Q: What does DFT (r2SCAN) give for a Zn atom (neighbours O at 1.90, 2.02, 2.04 and 2.32 Å; H at 1.78 Å; nearest metal Zn at 2.93 Å; 1.78 Å from the defect) at an O vacancy holding two H (charge +1; as two H on metals; the missing O was bonded to 2 In, 1 Ga and 1 Zn; nearest metals Ga at 2.1 Å, In at 2.2 Å, Zn at 2.3 Å, In at 2.5 Å and Zn at 3.2 Å) in InGaZnO4 in the amorphous state (remark: a learned potential made the glass; the structure isn't a minimum in HSE06; this form is never the stable one in HSE06)?
A: The integrated s spin density within the atom's PAW sphere is -0.007 electrons, the p component of the local spin magnetization in the PAW sphere is 0.009 electrons and the spin-up minus spin-down d occupation in the atom's PAW sphere is 0.053 electrons.